First-principles data

MnCo2Al3 (space group P4/mmm) by DFT (r2SCAN) → principal component of the electric field gradient at the manganese site 2.41 ×10²¹ V/m², asymmetry parameter of the electric field gradient at Mn 0.00, Mn quadrupolar coupling constant CQ (absolute value) 19.3 MHz, highest NQR transition frequency for Mn 5.78 MHz, principal component of the electric field gradient at the cobalt site 0.87 ×10²¹ V/m², asymmetry parameter of the electric field gradient at Co 0.00
YNiRuGe₂ (space group No. 119) by DFT (r2SCAN) → density of states at the Fermi level 0.45 per eV per atom
SOCl₂ (space group No. 14) by r²SCAN+rVV10 → hole effective mass mh* at 15° to the [101] axis 5.2 m0, hole effective mass mh* at 6° to the [10−1] axis 22 m0, effective hole mass parallel to b 24 m0
CaY2Te4 (space group P2/m) by r²SCAN+rVV10 shifted to the HSE06 gap → long-wavelength refractive index 2.72, electronic part of the relative permittivity (εel) 7.38, optical constant n at 589 nm 3.16, long-wavelength Δn 0.151, birefringence at 589 nm 0.349, direct absorption edge (α = 1 μm⁻¹) 2.46 eV